r2SCAN molecular dynamics gives the recoil ejection of AlF from the surface of (100) surface of aluminum, initially bare, with 12.6 fluorine atoms added per square nanometer (kick along the outward normal to the group AlF as a whole with ligands that it shared with its neighbours, which has 5 Al-F, 2 Al-Al and 1 F-Al bonds to the surface and whose Al lies 1.16 Å below the highest atom, 1.27 nm² cell at 0 K, one trajectory after a recoil of 13.35 eV) a magnetic moment within the AlF's atomic spheres (at 72.1 fs) of 0.32 μB, a magnetic moment within the AlF's atomic spheres (at 87.09 fs) of 0.31 μB, a magnetic moment within the AlF's atomic spheres (at 107.18 fs) of 0.24 μB and a magnetic moment within the AlF's atomic spheres (at 141.3 fs) of 0.00 μB.